* CaMg5As4 [P-3m1], -3% biaxial strain in the (10-10) plane: HSE06 volume 21.4 Å^3/atom
* Fe2Ni3Cu [No. 123]: r²SCAN (remark: without LO-TO splitting) top zone-centre optical mode 298 1/cm